According to HSE06@PBE, chalcopyrite ZnGeP2 in I-42d has a theoretical lowest direct bandgap of 1.997 eV. Measurements on it find a smallest direct gap of 2.34 eV (chalcopyrite, 298 K, at Gamma).
At the LDA level, a (11-20) slab of PtCuAl3 in P3m1 (film 6.4 angstroms in thickness) shows an electronic density of states near the Fermi level (within about 0.2 eV) of 0.338 states/eV per atom.
At the LDA level, a neutral Ga vacancy (V_Ga) (site 1 of 3) in InGaN2 in P3m1 (simulation box of 36 atoms) shows an average nearest-neighbor outward relaxation at the defect site of 0.324 Å and a largest displacement of a host atom of 0.411 Å.
At the LAK level, B1 RbCl shows a harmonic mean of the directional hole effective masses of 1.750 m_e.
At the PET-MAD-S 1.6 (machine-learned potential) level, ZrSnGeSi3N8 in R3m shows a θD from the mean sound velocity of 763.1 K.
At the PBEsol level, Cr on the W site (Cr_W) in WMoGe2Si2 in P4mm (1-in-4 replacement) shows an electronic density of states near the Fermi level (within about 0.4 eV) of 0.206 states/eV per atom.
At the PBE level, a (010) slab of InSb in Pmmn (film 15.0 angstroms in thickness) (remark: doubtful) shows an electronic density of states near the Fermi level (within about 0.2 eV) of 0.484 states/eV per atom.
According to PBE, a (110) slab of rock-salt MnO in Fm-3m (film 6.3 angstroms in thickness) (remark: not the ground state) has an electron work function of 3.44 eV.
According to PBE, IrRhO4 in Cmmm has a K0 of 250 GPa.
According to PBEsol, a neutral La vacancy (V_La) (5-fold site) in a sheet of La2C2IBr (simulation box of 24 atoms) has a thickness between the outermost atoms of 7.216 Å, an average nearest-neighbor outward relaxation at the defect site of 0.195 Å and a largest displacement of a host atom of 0.300 Å.
At the PBE level, Sn on the As site (Sn_As) in SrFe2As2 in I4/mmm (10% Sn doping) (remark: doubtful) shows an electronic density of states near the Fermi level (within about 0.4 eV) of 0.767 states/eV per atom.
According to r2SCAN, a (110) slab of L10 NiZn (film 3.8 angstroms in thickness) has a nearest-neighbor distance averaged over all atoms of 2.429 Å, an extent of the slab's atomic coordinates along the surface normal of 2.265 Å and a separation of the closest pair of atoms of 2.406 Å.
According to r2SCAN+D3(BJ), a (110) film of AlAs (about 14 Å thick) has a valence band maximum below the vacuum level of 5.64 eV.
According to PBEsol, a neutral H interstitial in TiVO4 in P-421m (24-atom cell, from the pure elements) has an E_f of -0.28 eV.
According to PBE, Mn on the Fe site (Mn_Fe) (13-fold site) in Fe2P in P4/nmm (6.25% Mn doping) has a unit cell dimension a of 3.460 Å, a cell parameter along the c axis of 5.736 Å, a ⟨dNN⟩ at the dopant site of 2.224 Å and a volumetric strain based on volume per atom of 0.244 %.
At the PET-OMat-S (machine-learned potential) level, C40 TaSi2 in P6422 shows a formation enthalpy of -0.47 eV/atom. Measurements on TaSi2 (P6422) find a formation enthalpy of -27.9 kcal/mol (298 K).